DFT results

According to GGA-PBEsol, CsRbF2 in P4/mmm has an E$_{form}$ of -2.64 eV/atom.

At the AM05 level, Hg$_3$AsBi in Cmme (remark: doubtful: it relaxed to a cell whose proportions differ from the given one's by over 8%) shows a density of electronic states g(E) within roughly 0.2 eV on either side of the Fermi level of 0.313 states/eV per atom.

At the GGA-PBEsol level, the strontium calcium titanium oxide SrCaTi$_2$O$_6$ in P4mm (under biaxial strain of +1.2% in the (001) plane) (remark: doubtful) shows a hole conductivity effective mass (directional harmonic mean) of 1.360 mₑ.

According to EAM (force field), the Pd-Fe compound PdFe$_3$ in Fm$\bar{3}$m has a lowest Γ-point phonon frequency excluding acoustic modes (imaginary reported as negative) of 207.5 cm-1.

According to GGA-PBEsol, cubic perovskite lead hafnate has an incompressibility of 181 GPa. When PbHfO3 (orthorhombic perovskite, Pbam) is measured, the bulk modulus is 142 GPa.

According to rigid-ion Morse (force field), GeSi$_2$O$_6$ in C2 (uniaxially strained by -2.4% along [001]) has an average volume per atom of 13.5 Å^3/atom.

At the PET-OMat-S (machine-learned potential) level, the magnesium silver phosphide MgAg$_5$P in P4/mmm shows a lowest Γ-point phonon frequency excluding acoustic modes (imaginary reported as negative) of 64.67 cm-1.

According to GGA-PBEsol, the Au-Sn compound AuSn$_2$ in I4/mmm (under biaxial strain of -1.2% in the (001) plane) has a calculated bandgap energy of 0.00 eV. As measured, unstrained AuSn2 (Pbca) has a band gap of 0 eV (a metal, no gap).

According to GGA-PBE, the chromium aluminum tantalum selenide Cr$_2$AlTaSe$_6$ in R3 has a density of electronic states g(E) within roughly 0.2 eV on either side of the Fermi level of 0.382 states/eV per atom, a spin polarization P close to the Fermi level of -2.63 % and a maximum local spin moment of 3.160 μB.

According to PBE+D3(BJ), ordered MoS$_{1.75}$Se$_{0.25}$ in Cm (remark: doubtful) has a CBM effective mass of 0.58 mₑ.

At the GGA-PBEsol level, AlInNSb in Pmm2 shows an average volume per atom of 20.4 Å^3/atom.

According to r²SCAN, Pt2NiAg2Cu7 in Pmm2 (+1% biaxial strain in the (001) plane) has a density of electronic states g(E) within roughly 0.4 eV on either side of the Fermi level of 0.424 states/eV per atom.

At the MACE-MPA-0 (machine-learned potential) level, CuAu-ordered GaAlAs2 in P-4m2 shows an E$_{form}$ of -0.42 eV/atom.

According to PET-MAD-S 1.6 (machine-learned potential), C in R-3 (remark: without LO-TO splitting) has a highest-frequency Γ mode without LO–TO splitting of 1300 cm-1. In experiments on C (diamond, Fd-3m), the highest zone-centre phonon is 1332 cm⁻¹ (single crystal, T2g, Raman).

At the SevenNet-0 (machine-learned potential) level, Hf$_3$Ge$_3$N$_8$ in R3 shows a G$_H$ of 40.05 GPa, a Hill Young's modulus E$_H$ of 110.7 GPa, an elastic stiffness coefficient c$_{11}$ of 198.7 GPa, an elastic stiffness coefficient c$_{12}$ of 117.7 GPa, an elastic stiffness coefficient c$_{13}$ of 136.2 GPa and an elastic stiffness coefficient c$_{33}$ of 254.2 GPa.

At the GFN1-xTB (tight binding) level, Pb3HgSe4 in R-3m shows an incompressibility of 88 GPa.